First-principles data

Ta2RuCu (space group Cmmm, orthorhombic) was studied in r2SCAN, where its volume equals 15.3 Å³ per atom.
SrRh2As2 (space group I4/mmm, tetragonal) was studied in LDA (remark: doubtful: it includes the strain energy of another functional's geometry), where its formation energy equals -0.81 eV per atom.
Within PBEsol+SOC, Ir4Cu3 (space group R3, rhombohedral) is found to have a theoretical band gap of 0.00 eV.
Within SOGGA, InGaAlBSb4 (space group I-4, tetragonal) (remark: doubtful: it includes the strain energy of another functional's geometry) is found to have a formation energy of 0.14 eV per atom.
Within HSE06, Li3VTe4 (space group P-43m) is found to have a theoretical smallest direct gap of 2.064 eV.
Within CHGNet 0.3.0 (machine-learned potential), Mo4W5 (space group P-3m1, trigonal) (sheared by +1.5% between the [1-100] and [0001] axes) is found to have an energy relative to the unstrained cell of 0.520 meV/atom and a shear stress of 0.704 GPa.
Within PBEsol, ordered CdS0.8Te0.2 (space group R3m, rhombohedral) is found to have a formation energy of -0.56 eV per atom.
Within r²SCAN+rVV10, ScZr3O (space group Pm-3m) is found to have a volume of 18.8 Å³ per atom.
Mg2Hf2Zr (space group I4/mmm) was studied in r²SCAN+SOC, where its density of states within about 0.2 eV of the Fermi level equals 0.657 states/eV per atom.
La3Tl3S3TeSe2 (space group Cm) was studied in HSE06, where its volume equals 32.0 Å³ per atom.
WPtHg (space group P4/nmm, tetragonal) was studied in PBEsol, where its volume equals 17.1 Å³ per atom.
AsSeBr (space group P21/m, monoclinic) was studied in HSE06+D3, where its volume equals 27.2 Å³ per atom.
ZrMo2N3 (space group P4/mmm, tetragonal) was studied in r²SCAN+rVV10, where its formation energy equals -0.80 eV per atom.
Within HSE06, Ca4PbTe5 (space group I4/mmm) (+3.6% shear strain between [100] and [001]) is found to have a theoretical band gap of 1.71 eV.
ordered CdS0.2Se0.6Te0.2 (space group R3m, rhombohedral) was studied in PET-OMAD-S (machine-learned potential), where its lowest optical phonon at the zone centre (negative if imaginary) equals 20.23 cm⁻¹.
Ti2CuAl (space group Pmmm) was studied in r2SCAN, where its lattice constant a equals 2.906 Å, its lattice constant b equals 3.868 Å, its lattice constant c equals 5.337 Å, its density equals 5.156 g/cm³ and its mean distance to the nearest neighbour equals 2.637 Å.
AgCaAsS4 (space group I-4, tetragonal) was studied in MACE-MPA-0 (machine-learned potential), where its bulk modulus equals 21 GPa.
Within r2SCAN, Ba2TiTaO6 (space group Fm-3m, cubic) is found to have a formation energy of -3.33 eV per atom.
2H-GaS (+2% uniaxial strain parallel to [11-20]) was studied in SevenNet-0+D3(BJ) (machine-learned potential), where its lowest optical phonon at the zone centre (negative if imaginary) equals 25.89 cm⁻¹.
Zr3Au3Cu2 (space group P-62m, hexagonal) was studied in PBEsol (remark: without LO-TO splitting), where its highest zone-center phonon equals 225 cm⁻¹.
Within PET-OMAD-S (machine-learned potential), V4CrFe (space group P4/mmm) (+1% biaxial strain in the (001) plane) is found to have an energy relative to the unstrained cell of 2.865 meV/atom and a mean in-plane stress, positive in tension of 3.783 GPa.
BaPtCd3 (space group I4mm, tetragonal) was studied in r²SCAN+D3(BJ), where its volume equals 25.4 Å³ per atom.
BaAu2SiTe3Se (space group Cm, monoclinic) was studied in HSE06, where its theoretical smallest direct gap equals 1.280 eV and its hole mass (harmonic mean over directions) equals 0.423 m_e.
Within HSE06, GaO (space group P63mc) (remark: doubtful: it includes the strain energy of another functional's geometry) is found to have an energy relative to the Immm structure of 672.7 meV/atom.